Computed values

With r2SCAN+rVV10, we obtain for GaInBa<sub>2</sub>S<sub>5</sub> (space group Cmc2<sub>1</sub>) (remark: without LO-TO splitting) a highest phonon wavenumber at q = 0 (without LO–TO splitting) of 389 1/cm. With r2SCAN+rVV10, we obtain for AlGaZnTe<sub>4</sub> (space group I-4) (remark: without LO-TO splitting) a highest phonon wavenumber at q = 0 (without LO–TO splitting) of 324 1/cm. Calculations on BPSe<sub>4</sub> (space group I222) with r2SCAN+rVV10 (remark: without LO-TO splitting) yield a highest phonon wavenumber at q = 0 (without LO–TO splitting) of 648 1/cm. Calculations on hexagonal Al<sub>2</sub>CaO<sub>4</sub> with r2SCAN (remark: without LO-TO splitting) yield a highest phonon wavenumber at q = 0 (without LO–TO splitting) of 895 1/cm. Calculations on BeNaSb (space group P6<sub>3</sub>/mmc) with r2SCAN (remark: without LO-TO splitting) yield a highest phonon wavenumber at q = 0 (without LO–TO splitting) of 529 1/cm. Calculations on ordered Sn<sub>2</sub>Se<sub>0.5</sub>S<sub>2.5</sub> (space group C2/m) with r2SCAN+rVV10 (remark: without LO-TO splitting) yield a highest phonon wavenumber at q = 0 (without LO–TO splitting) of 287 1/cm. Calculations on MnLaSbO<sub>6</sub> (space group P312) with r2SCAN+U (remark: without LO-TO splitting) yield a highest phonon wavenumber at q = 0 (without LO–TO splitting) of 691 1/cm. With r2SCAN, we obtain for AgAsSe<sub>2</sub> (space group P4mm) (remark: has imaginary modes; without LO-TO splitting) a highest phonon wavenumber at q = 0 (without LO–TO splitting) of 265 1/cm. With r2SCAN, we obtain for Ba<sub>3</sub>Te<sub>2</sub>O<sub>9</sub> (space group P6<sub>3</sub>/mmc) (remark: without LO-TO splitting) a highest phonon wavenumber at q = 0 (without LO–TO splitting) of 764 1/cm. Calculations on MgMo3S4 (space group P-1) with r2SCAN (remark: without LO-TO splitting) yield a highest phonon wavenumber at q = 0 (without LO–TO splitting) of 431 1/cm. With r2SCAN, we obtain for MgCN<sub>2</sub> (space group I-42d) (remark: without LO-TO splitting) a highest phonon wavenumber at q = 0 (without LO–TO splitting) of 2121 1/cm. Calculations on Bi<sub>2</sub>TbO<sub>4</sub>Br (space group P4/mmm) with r2SCAN (remark: without LO-TO splitting) yield a highest phonon wavenumber at q = 0 (without LO–TO splitting) of 543 1/cm. With r2SCAN, we obtain for Ti<sub>4</sub>Nd<sub>2</sub>Ba<sub>6</sub>O<sub>17</sub> (space group P6<sub>3</sub>/mmc) (remark: has imaginary modes; without LO-TO splitting) a highest phonon wavenumber at q = 0 (without LO–TO splitting) of 891 1/cm. With r2SCAN, we obtain for CaPtIn2 (space group Cmcm) (remark: without LO-TO splitting) a highest phonon wavenumber at q = 0 (without LO–TO splitting) of 195 1/cm. With r2SCAN+rVV10, we obtain for KLiHfCl6 (space group P-31c) (remark: without LO-TO splitting) a highest phonon wavenumber at q = 0 (without LO–TO splitting) of 352 1/cm. Calculations on La4RuCd (space group F-43m) with r2SCAN (remark: has imaginary modes; without LO-TO splitting) yield a highest phonon wavenumber at q = 0 (without LO–TO splitting) of 132 1/cm.